DFT results

first transition state in the aqueous cleavage of the Si-N bond of SiF3-NHSiH3 (a cluster model of silicon nitride) by water (helped by F⁻), 3 further explicit waters, etchant at 1 mol/L, associative path; at this point: Si-F forms by B3LYP-D4/C-PCM -> length of the Si–N bond to the leaving group 1.662 Å, modulus of the imaginary frequency ω_i 34 cm-1, forming Si–F bond distance 3.002 Å, angle θ between the incipient bond and the bond to the leaving group (LG) 65 degrees
first transition state in the aqueous cleavage of the Si-N bond of Si(NH2)2F-NHSiH3 (a cluster model of silicon nitride) by acid hydrolysis with H3O⁺, 1 further explicit water, etchant at 1 mol/L, associative path; at this point: Si-O forms by B3LYP-D4/C-PCM -> length of the Si–N bond to the leaving group 1.684 Å, modulus of the imaginary frequency ω_i 76 cm-1, forming Si–O bond distance 2.898 Å, angle θ between the incipient bond and the bond to the leaving group (LG) 73 degrees